First-principles data

Formula  Space group  System  Functional  Remark  Result
a free-standing (101) film of 6 cation layers cut from rutile (P42/mnm) SnO2  -  with 1 HCl taken up on each face per 27 Å² cell  one-shot HSE06 on r2SCAN+rVV10 orbitals and geometries  not checked against measurements; sensitive to the arrangement of H; a one-shot gap may be too wide; the k-mesh can miss a band edge  χ (mean of both faces) 6.08 eV; calculated energy gap (counting any surface states) 2.96 eV
quartz (SiO₂)  P3₂21  platinum at the silicon position (Pt_Si), charge 0, spin 1, about C2 symmetry, nucleus: O with 1 Si at 1.63 Å and 1 Pt at 1.89 Å, 1.89 Å from the atom with the most spin, mean of 2 alike  r2SCAN on HSE06 geometries  in a test radical the isotropic part was over 25% off the all-electron value  a_iso(¹⁷O) -15.8 MHz; uniaxial hyperfine constant b of the oxygen-17 nucleus (A∥ = a + 2b) -18.6 MHz
gaseous Mo(C4H6)  -  name: (butadiene)molybdenum  binary-encounter-Bethe (BEB) theory on Hartree-Fock orbitals with an ωB97M-V threshold  not checked against measurements; Hartree-Fock's electronic state may differ from DFT's; a ground state's spin is unsure  peak electron-impact TICS 17.2 Å²; electron energy E_max at peak ionization cross section 66 eV
the gas-phase dissociation TiF4(thf) → TiF3(thf) + F  -  thf: tetrahydrofuran  PBE0-D3(BJ)//ωB97X-D3(BJ)  not checked against measurements  bond strength (BDE, 0 K) 5.27 eV
reactant complex of the gas-phase abstraction Ru(dmbd)(CO)3 + CH3 → Ru(CH3C(CH2)C(CH2)CH2)(CO)3 + CH4  -  doublet; dmbd: 2,3-dimethylbutadiene  r2SCAN-D4//ωB97X-D3(BJ)  not checked against measurements  enthalpy relative to the separated reactants at 298 K -5.1 kJ/mol
elementary step Mo(NH₃)(CO)* → Mo(NH₂)(CO)* + H* on β-Mo₂N(001) (Mo/N termination)  -  -  harmonic transition-state theory on r2SCAN+rVV10//rev-vdW-DF2  the same calculation in rev-vdW-DF2 missed its lab check on barriers  decadic logarithm of the forward rate coefficient in s⁻¹ at 200 °C 2.3; decadic logarithm of the forward rate coefficient in s⁻¹ at 300 °C 3.9; decadic logarithm of the forward rate coefficient in s⁻¹ at 400 °C 5.1; log10 of the reverse rate constant in s⁻¹ at 300 °C, per site at unit coverages -3.9
Ge(100)-(2×1) with one OH and one H on each dimer (OH all on the same side of the row) and adsorbed CH₄  -  non-dissociative adsorption, θ = 0.78 nm⁻²  r2SCAN+rVV10  not checked against measurements  E_slab+ads − E_slab − E_ads,free -0.16 eV
4H-SiC  -  defect pair of titanium at the silicon position and a carbon vacancy defect (Ti_Si–Vac_C), 4H polytype, charge -1, spin 1/2, on the hexagonal site of C and the quasi-cubic site of Si, about Cs symmetry, nucleus: Si with 3 C at 1.90 to 1.91 Å and 1 Ti at 2.63 Å, 2.63 Å from the atom with the most spin  HSE  the isotropic part lacks core polarization  ²⁹Si HFC A_xx (principal value of smallest magnitude) 32.8 MHz; ²⁹Si A-tensor principal component of second-largest magnitude 33.2 MHz; ²⁹Si principal hyperfine coupling constant of largest magnitude 38.4 MHz
MnP-type MoAs  Pnma  crystal structure from r2SCAN, cell edges b, a, c in order of increasing length  HSE06 + Boltzmann transport with a constant mean free path  the same calculation in r2SCAN missed its lab check  low-field Hall coefficient R_0 for H ∥ a at T = 295 K -4.84 ×10⁻¹⁰ m³/C; normal Hall coefficient at 295 K (low field along b, negative for n-type conduction) -8.53 ×10⁻¹⁰ m³/C; low-field ordinary R_H (295 K, H ∥ c) 1.94 ×10⁻¹⁰ m³/C; low-field ordinary Hall constant at 295 K, averaged over field directions (positive if hole-like) -3.81 ×10⁻¹⁰ m³/C
gas-phase ion-pair formation e⁻ + AsH2Ph → AsH2⁻ + Ph⁺ + e⁻  -  -  CCSD(T)//ωB97X-D3(BJ)  not checked against measurements  reaction threshold energy from thermochemistry at 0 K 10.12 eV
Hg + Hg system (two neutral atoms in free space)  -  lowest-energy state found, separate α and β spatial orbitals  scalar-relativistic r2SCAN  -  ⟨S²⟩ at 1.6 Å 0.00; ⟨S²⟩ at 1.8 Å 0.00; ⟨S²⟩ at 2 Å 0.00; ⟨S²⟩ at 2.2 Å 0.00; ⟨S²⟩ at 2.4 Å 0.00; ⟨S²⟩ at 2.6 Å 0.00
the reaction SiN(CH3)2* + H* → HN(CH3)2* + Si* on Ru/Si-terminated CsCl-type RuSi(110)  -  -  harmonic transition-state theory on RPBE//rev-vdW-DF2  the saddle is only one stage's, and another may be higher; DFT didn't follow the whole path  log10 of the forward reaction rate per site in s⁻¹ at unit coverages and 200 °C -6.6; log10 of the forward reaction rate per site in s⁻¹ at unit coverages and 300 °C -3.3; log10 of the forward reaction rate per site in s⁻¹ at unit coverages and 400 °C -1.0; log10 of the reverse rate constant in s⁻¹ at 300 °C, per site at unit coverages 6.2
amorphous InGaZnO₄ with a low mass density of 5.53 g cm⁻³  -  O atom (neighbours In at 2.06 Å (which has 6 O), In at 2.14 Å (5 O), In at 2.16 Å (6 O), In at 2.42 Å (6 O)), no defects, quench #4, broadening = 1 eV, energy calibrated to expt. ZnO peak  r2SCAN with half a core hole  such values missed their lab check; a learned potential made the glass  rising-edge energy at 0.25 Mb in the O K-edge absorption spectrum 531.33 eV; normalized first moment of the O K-edge XAS spectrum over 528–548 eV 538.57 eV; energy of the 1st of 4 peaks in the oxygen K-edge X-ray absorption spectrum 533.4 eV; hν at the 2nd of 4 O K-edge absorption maxima 537.0 eV; E_peak (O K-edge absorption, peak 3 of 4) 539.6 eV; energy of the 4th of 4 peaks in the oxygen K-edge X-ray absorption spectrum 542.1 eV
In-Ga-Zn oxide (amorphous, 2:1:2 metal atomic ratio)  -  O atom (bonded to 2 In, 1 Ga and 1 Zn at 1.99 to 2.29 Å), sample 1, generated by quenching, no defect introduced  r²SCAN  such values missed their lab check; a learned potential made the glass  ¹⁷O C_Q 1.66 MHz; electric-field-gradient (EFG) asymmetry η 0.54
tetragonal (P42/nmc) HfO2  -  clamped to the polar phase's (101) plane at 0% biaxial strain, in its own lowest orientation  r2SCAN+rVV10  -  volume per cation 32.88 Å3; mean in-plane stress (tensile positive) -1.1 GPa
Cl adatom defect in free-standing monolayer h-BN  -  -  dielectric-dependent range-separated hybrid r2SCAN  such values missed their lab check  (+/0) defect level above the top of the valence band 0.85 eV; (+1/0) transition level referenced to vacuum -6.99 eV; (0/-) defect level above the top of the valence band 3.43 eV; (0/-1) transition level referenced to vacuum -4.41 eV